Calculated properties

r2SCAN run on largely disordered MoPb on amorphous Al2O3 with 2 O/nm² between them (remark: a learned potential made the glass; this method failed its lab check) finished: effective work function = 4.354 eV
r2SCAN run on crystalline Mo3Ru on amorphous ZrO2 (remark: a learned potential made the glass; this method failed its lab check) finished: effective work function = 4.175 eV
r2SCAN run on HfSb on amorphous HfO2 (remark: a learned potential made the glass; this method failed a lab check: effective work function on HfO₂) finished: effective work function = 3.710 eV
r2SCAN run on Bi3Fe on amorphous HfO2 (remark: a learned potential made the glass; this method failed a lab check: effective work function on HfO₂) finished: effective work function = 4.366 eV
r2SCAN run on largely disordered Cr3Tl/a-Al2O3, with 7 interfacial O atoms per nm² (remark: a learned potential made the glass; this method failed its lab check) finished: effective work function = 4.727 eV
r2SCAN run on CuFe on amorphous Al2O3 (remark: a learned potential made the glass; this method failed a lab check: effective work function on HfO₂) finished: effective work function = 4.047 eV
r2SCAN run on crystalline TaW on amorphous HfO2 with 7 O/nm² between them (remark: a learned potential made the glass; this method failed its lab check) finished: effective work function = 4.181 eV
r2SCAN run on largely disordered BaIr/a-Al2O3, with 4.5 interfacial O atoms per nm² (remark: a learned potential made the glass; this method failed its lab check) finished: effective work function = 3.395 eV
r2SCAN run on Cu3Al on amorphous ZrO2 (remark: a learned potential made the glass; this method failed a lab check: effective work function on HfO₂) finished: effective work function = 3.921 eV
r2SCAN run on largely disordered BaMo/a-Al2O3 (remark: a learned potential made the glass; this method failed its lab check) finished: effective work function = 3.150 eV
r2SCAN run on largely disordered Y3Mo/a-ZrO2, with 4.5 interfacial O atoms per nm² (remark: a learned potential made the glass; this method failed its lab check) finished: effective work function = 3.610 eV
r2SCAN run on Ni3Nb/a-Al2O3 (remark: a learned potential made the glass; this method failed a lab check: effective work function on HfO₂) finished: effective work function = 4.379 eV
r2SCAN run on crystalline Nb3Ti/a-Al2O3, with 7 interfacial O atoms per nm² (remark: a learned potential made the glass; this method failed its lab check) finished: effective work function = 4.247 eV
r2SCAN run on crystalline CuRh/a-HfO2, with 4.5 interfacial O atoms per nm² (remark: a learned potential made the glass; this method failed its lab check) finished: effective work function = 5.491 eV
r2SCAN run on Ru3Al/a-SiO2 (remark: a learned potential made the glass) finished: effective work function = 4.290 eV, work function of the parted electrode = 4.466 eV, unrelaxed work of separation = 0.922 J/m²
r2SCAN run on crystalline Ta3TiN4/a-Al2O3, with 2 interfacial O atoms per nm² (remark: a learned potential made the glass; this method failed its lab check) finished: effective work function = 5.762 eV
r2SCAN run on Be3Sc/a-SiO2 (remark: a learned potential made the glass) finished: effective work function = 3.344 eV, work function of the parted electrode = 2.895 eV
r2SCAN run on largely disordered LuNi/a-Al2O3 (remark: a learned potential made the glass; this method failed its lab check) finished: effective work function = 3.088 eV
r2SCAN run on crystalline NbOs/a-HfO2, with 2 interfacial O atoms per nm² (remark: a learned potential made the glass; this method failed its lab check) finished: effective work function = 4.137 eV
r2SCAN run on GaTi/a-Al2O3 (remark: a learned potential made the glass; this method failed a lab check: effective work function on HfO₂) finished: effective work function = 4.045 eV
r2SCAN run on largely disordered Zr3Os/a-Al2O3, with 4.5 interfacial O atoms per nm² (remark: a learned potential made the glass; this method failed its lab check) finished: effective work function = 3.737 eV
r2SCAN run on largely disordered NiPb/a-ZrO2 (remark: a learned potential made the glass; this method failed its lab check) finished: effective work function = 4.123 eV
r2SCAN run on Sr3Pt/a-Al2O3 (remark: a learned potential made the glass; this method failed a lab check: effective work function on HfO₂) finished: effective work function = 3.150 eV
r2SCAN run on crystalline W3ZrN4/a-HfO2, with 2 interfacial O atoms per nm² (remark: a learned potential made the glass; this method failed its lab check) finished: effective work function = 5.066 eV
r2SCAN run on crystalline TaAlN2/a-Al2O3, with 7 interfacial O atoms per nm² (remark: a learned potential made the glass; this method failed its lab check) finished: effective work function = 4.405 eV
r2SCAN run on largely disordered Zn3Mo/a-Al2O3, with 4.5 interfacial O atoms per nm² (remark: a learned potential made the glass; this method failed its lab check) finished: effective work function = 4.526 eV
r2SCAN run on Ag3Zr on amorphous Al2O3 (remark: a learned potential made the glass; this method failed a lab check: effective work function on HfO₂) finished: effective work function = 3.865 eV
r2SCAN run on crystalline MoWN2 on amorphous Al2O3 (remark: a learned potential made the glass; this method failed its lab check) finished: effective work function = 4.358 eV
r2SCAN run on largely disordered BeHf/a-ZrO2, with 4.5 interfacial O atoms per nm² (remark: a learned potential made the glass; this method failed its lab check) finished: effective work function = 3.501 eV
r2SCAN run on crystalline MgMo/a-ZrO2, with 2 interfacial O atoms per nm² (remark: a learned potential made the glass; this method failed its lab check) finished: effective work function = 3.404 eV
r2SCAN run on crystalline MoTi on amorphous Al2O3 with 7 O/nm² between them (remark: a learned potential made the glass; this method failed its lab check) finished: effective work function = 4.451 eV
r2SCAN run on Fe3Os on amorphous SiO2 (remark: a learned potential made the glass) finished: effective work function = 4.082 eV, work function of the parted electrode = 4.225 eV, unrelaxed work of separation = 1.238 J/m²